| Compound | Symmetry | Theory | Cell volume per atom [Å³/atom] |
|---|---|---|---|
| K2 S7 Se1 Sn4 | P1 | PET-OMAD-S (machine-learned potential) | 29.1 |